Calculated properties

r²SCAN predicts that a (101) slab of Pd₂Ti₃ (P4/mmm) (11.2 Å film) (remark: doubtful) has a work function of 4.1 eV.
r²SCAN gives a (100) slab of ordered Ta₀.₁₂₅Nb₀.₈₇₅ (I4/mmm) (6.9 Å film) a surface energy of 2.3 J/m2.
GGA-PBEsol predicts that a neutral Pd vacancy (V_Pd) (next to 3 As, 8 Pd and 2 Pt) in Pd₈PtAs₂ (P1̄) (33-atom cell) has a density of states within about 0.4 eV of the Fermi level of 0.698 states/eV per atom.
evGW0@r2SCAN gives Cd3ZnTe4 (Cm) a computed band gap of 1.9 eV.
HSE06+D3 predicts that a 2D sheet of SbAsTe₃ (C2/m) (2 layers) has a mean distance to the nearest neighbour of 2.778 Å, a height between the outermost atoms of 13.61 Å and a mean spacing of the layers of 7.322 Å.
r²SCAN gives a P dopant on an O site (P_O) (site 4 of 4) in Ta₂ScYO₈ (C2) (1 in 16) a substitution energy of 7.7 eV.
r²SCAN predicts that a (110)-oriented film of ordered CaSnAs₀.₅P₀.₅ (about 12 Å thick) has a density of states within about 0.2 eV of the Fermi level of 0.261 states/eV per atom.
r2SCAN+D3(BJ) predicts that a neutral Bi-on-Sb antisite (next to 3 Se and 3 Te) in Bi4Sb2Se3Te6 (P3m1) (60-atom cell) has a mean outward shift of the defect site's first shell of neighbours of 0.063 Å and a largest shift of a host atom of 0.137 Å.
GGA-PBEsol gives a Co dopant on a Cu site (Co_Cu) in In₂CuNi₂ (P3̄m1) (1 in 6) a substitution energy of 0.6 eV.
HSE06 gives a (100) slab of ordered CuIn₀.₅Al₀.₅Se₂ (I4̄2m) (5.7 Å film) an ionization energy of 5.5 eV.
GGA-PBEsol gives a neutral Ni vacancy (V_Ni) (site 2 of 3) in Ni₃Fe₄ (P1̄) (28-atom cell, Fe-rich) a defect formation energy of 2.3 eV.
HISS gives AlPdPtMg (F4̄3m) a density of states within about 0.2 eV of the Fermi level of 0.296 states/eV per atom and a mean Fermi velocity of 11.22 10⁵ m/s.
CHGNet 0.3.0 (machine-learned potential) predicts that VNbTi₂O₈ (Imm2) (remark: without LO-TO splitting) has a top optical phonon of 746 cm-1.
GGA-PBEsol predicts that the (001) surface of Sc5TiIn6 (Immm) (13.3 Å film) has a surface energy of 1.1 J/m2.
HSE06 gives a neutral Ta vacancy (next to 4 Nb and 4 Ta) in Ta4Nb3 (R-3m) (28-atom cell) a density of states within about 0.4 eV of the Fermi level of 1.003 states/eV per atom.
r2SCAN+rVV10 gives a Cu dopant on a Mn site (Cu_Mn) in Al₁₃Mn₄Si₄ (I4̄m2) (1 in 8) (remark: doubtful) a substitution energy of 1.5 eV.
HSE06 predicts that In₂Y₃La (Pmc2₁) has a density of states within about 0.4 eV of the Fermi level of 0.814 states/eV per atom.
GGA-PBEsol predicts that RbTlCdSe2 (C2/m) has an energy of formation of -0.7 eV/atom.
WC gives a (010) slab of PdRb₂O₂ (Cmc2₁) (11.2 Å film) an electron affinity of 0.6 eV.
GGA-PBEsol predicts that InPd₂F₈ (C2/m) has a density of states within about 0.4 eV of the Fermi level of 0.247 states/eV per atom.
BLYP gives an I dopant on a Te site (I_Te) in Sn₂AsTe (R3̄m) (1 in 7) (remark: doubtful: it includes the strain energy of another functional's geometry) a substitution energy of -0.8 eV.
HSE06 predicts that AlNiRuTi (F4̄3m) has a density of states within about 0.4 eV of the Fermi level of 0.550 states/eV per atom.
rVV10 predicts that a sheet of InClBr2 (C2) (3 layers) has an ionization energy of 7.4 eV.
LAK gives Al3Ga5C6 (Pm) (remark: doubtful: it includes the strain energy of another functional's geometry) an energy of formation of 0.2 eV/atom.